Computed values

crystal & space group & theory & bulk modulus [GPa] \\
\hline
orthorhombic V5Zn & Cmmm & PET-MAD-S 1.6 (machine-learned potential) & 147 \\
Hf2ZrSSe5 & P3m1 & rVV10 & 36 \\